RPBE//r²SCAN+rVV10 predicts that a neutral Se atom on P's site in bare InP(110) (1.47 nm² surface cell) (remark: r2SCAN+rVV10 missed its lab check) has a total-energy difference E$_{surface}$ layer − E$_{6th}$ layer of -0.87 eV, a 6th-to-2nd-layer segregation energy, negative when segregation is favoured of -0.39 eV, an energy change on moving the atom from the sixth layer to the third layer of -0.25 eV and an E$_{seg}$(6→4), negative = favourable of -0.13 eV.